First-principles data

Crystal & Space group & Method & Volume [A^3/atom] \\
\hline
MnAuNiIn & P-43m & PET-OMat-S (machine-learned potential) & 16 \\